First-principles data

crystal & method & shortest bond from adsorbate Hf to surface N [Å] & shortest bond from adsorbate Hf to surface Hf [Å] & shortest bond from adsorbate C to surface Hf [Å] & shortest bond from adsorbate H to surface Hf [Å] & shortest bond from adsorbate N to surface Hf [Å] & longest Hf-C bond length within the adsorbate [Å] \\
\hline
Hf(CpH)(NH2)Cp adsorbed on Hf/N-terminated HfN(100) & rev-vdW-DF2 & 2.28 & 3.24 & 2.40 & 2.25 & 2.23 & 2.58 \\